| Formula | Symmetry | System | Functional | B0 [GPa] | experiment |
|---|---|---|---|---|---|
| Ir2GaSb | P-6m2 | - | PBE | 165 | - |
| ordered AlP0.8As0.2 | R3m | - | GFN1-xTB (tight binding) | 69 | - |
| SrV2O6 | Fm-3m | - | PET-MAD-S 1.6+D3(BJ) (machine-learned potential) | 209 | - |
| MgS | F-43m | - | PBEsol | 58 | MgS (Fm-3m): bulk modulus = 78.9 GPa |
| Sc2GaN3 | P-3m1 | - | SevenNet-l3i5 (machine-learned potential) | 191 | - |
| Fe2CoNi2 | R-3m | - | EAM (force field) | 153 | - |
| ordered Ga0.125Sc0.75In0.125N | C2/m | - | SevenNet-0 (machine-learned potential) | 196 | - |
| Fe2CoNi5 | Pmmm | - | MEAM (force field) | 191 | - |
| hexagonal close-packed Ni | - | - | MACE-MPA-0 (machine-learned potential) | 204 | Ni (fcc, Fm-3m): bulk modulus = 176 GPa (commercial purity) |
| In2Ga3NAs4 | R3m | - | SevenNet-l3i5+D3(BJ) (machine-learned potential) | 59 | - |
| ordered Hg0.5Cd0.5Se0.5Te0.5 | R3m | - | PBE | 38 | - |
| In5BP6 | Cm | - | PET-OMat-S (machine-learned potential) | 67 | - |
| Sc2InN3 | Immm | - | PET-MAD-S 1.6 (machine-learned potential) | 194 | - |
| AgCuGa | R3m | - | PET-OMAD-S (machine-learned potential) | 109 | - |
| GeSb2O6 | P-31m | - | MACE-MPA-0 (machine-learned potential) | 86 | - |
| Ni3SO6 | R3 | - | PET-OMat-S (machine-learned potential) | 157 | - |
| ordered Ta0.8Nb0.2C | R-3m | - | PET-MAD-S 1.6 (machine-learned potential) | 247 | - |
| ScGa2AlO6 | R3 | - | SevenNet-l3i5+D3(BJ) (machine-learned potential) | 200 | - |
| ordered In0.4Ga0.6P | C2 | using the In2Ga3As5 cell parameters | SevenNet-l3i5 (machine-learned potential) | 38 | - |
| Cu2HgO4 | I41/amd | - | SevenNet-0 (machine-learned potential) | 49 | - |
| Al3PAsSb | P3m1 | - | PET-MAD-S 1.6 (machine-learned potential) | 64 | - |
| SrSnS2 | P21/c | - | SevenNet-0 (machine-learned potential) | 29 | - |
| rock salt TlBr | Fm-3m | - | PET-OMat-S (machine-learned potential) | 16 | TlBr (Pm-3m): bulk modulus = 22.5 GPa |
| Hf3PtS8 | P2/m | - | SevenNet-l3i5+D3(BJ) (machine-learned potential) | 47 | - |